[HSE06 on r2SCAN geometries] InGaZnO4 in the amorphous state, O atom (bonded to 1 In, 1 Ga and 1 Zn; 3.54 Å from the defect) at an O vacancy holding two H (charge +2; as one H on metal and a hydroxyl; the missing O was bonded to 2 Ga and 1 Zn; nearest metals Ga at 2.0 Å, Zn at 2.1 Å, Ga at 2.5 Å, Ga at 3.1 Å and In at 3.4 Å) (remark: such values missed their lab check; a learned potential made the glass): ¹⁷O quadrupolar coupling constant C_Q = 5.64 MHz
[LAK on r2SCAN geometries] amorphous In-Ga-Zn oxide (In:Ga:Zn = 1:1:4), O atom (neighbours Zn at 1.98 Å (which has 4 O), Zn at 1.99 Å (4 O), In at 2.19 Å (5 O), In at 2.40 Å (6 O); 2.53 Å from the defect) at interstitial H (charge -1; as H on metal; nearest metals In at 1.8 Å, In at 2.0 Å, Zn at 3.0 Å, Zn at 3.0 Å and Zn at 3.2 Å) (remark: such values missed their lab check; a learned potential made the glass; usually not the lowest form at this charge; includes a lasting rearrangement of the glass; the sign means little, as η is near 1): ¹⁷O quadrupolar coupling constant C_Q = 2.45 MHz, EFG asymmetry parameter η = 0.93
[DFT-r2SCAN] amorphous In-Ga-O with In:Ga = 1:1, O atom (bonded to 2 In and 1 Ga; 2.89 Å from the defect) at interstitial H (charge -1; as H on metal; nearest metals In at 1.7 Å, In at 2.0 Å, Ga at 3.2 Å, Ga at 3.5 Å and In at 3.5 Å) (remark: such values missed their lab check; a learned potential made the glass; usually not the lowest form at this charge; includes a lasting rearrangement of the glass): ¹⁷O quadrupolar coupling constant C_Q = 3.14 MHz, EFG asymmetry parameter η = 0.10
[HSE06 on r2SCAN geometries] amorphous 1:4:1 indium-gallium-zinc oxide, O atom (bonded to 2 In and 2 Ga; to 1 In and 2 Ga without the defect; 3.28 Å from the defect) at an O vacancy holding one H (charge -1; as H on metal; the missing O was bonded to 3 Ga; nearest metals Ga at 1.8 Å, Ga at 2.0 Å, Ga at 2.3 Å, In at 2.8 Å and Ga at 2.9 Å) (remark: such values missed their lab check; a learned potential made the glass; metals trap two of the electrons, and in HSE06 such forms are almost never as stable as charge +1; includes a lasting rearrangement of the glass): ¹⁷O quadrupolar coupling constant C_Q = 4.37 MHz
[DFT-r2SCAN] amorphous In-Ga-O with In:Ga = 3:1, O atom (bonded to 3 In and 1 Ga; 3.22 Å from the defect) at an O vacancy (charge 0; the missing O was bonded to 3 In and 1 Ga; nearest metals Ga at 1.6 Å, In at 1.9 Å, In at 2.4 Å, In at 2.5 Å and In at 3.7 Å) (remark: such values missed their lab check; a learned potential made the glass): ¹⁷O quadrupolar coupling constant C_Q = -2.41 MHz, EFG asymmetry parameter η = 0.52
[HSE06 on r2SCAN geometries] amorphous In-Ga-Zn oxide (In:Ga:Zn = 1:2:1), O atom (bonded to 1 In and 2 Ga; 3.95 Å from the defect) at an O vacancy holding two H (charge +2; as one H on metal and a hydroxyl; the missing O was bonded to 2 In, 1 Ga and 1 Zn; nearest metals Zn at 2.0 Å, Ga at 2.1 Å, In at 2.5 Å, In at 2.9 Å and Ga at 3.2 Å) (remark: such values missed their lab check; a learned potential made the glass): ¹⁷O quadrupolar coupling constant C_Q = 5.02 MHz
[DFT-r2SCAN] amorphous Ga-Zn-O with Ga:Zn = 5:1, O atom (bonded to 4 Ga at 1.91 to 2.13 Å), pristine structure from quench run 1 (remark: such values missed their lab check; a learned potential made the glass): ¹⁷O quadrupolar coupling constant C_Q = 1.60 MHz, EFG asymmetry parameter η = 0.59
[DFT-r2SCAN] amorphous 1:1:2 indium-gallium-zinc oxide, O atom (bonded to 1 Ga and 2 Zn; 3.25 Å from the defect) at an O vacancy (charge 0; the missing O was bonded to 1 Ga and 2 Zn; nearest metals Ga at 1.5 Å, Zn at 1.6 Å, Zn at 2.0 Å, Zn at 3.5 Å and Zn at 3.6 Å) (remark: such values missed their lab check; a learned potential made the glass; the sign means little, as η is near 1): ¹⁷O quadrupolar coupling constant C_Q = 4.51 MHz, EFG asymmetry parameter η = 0.94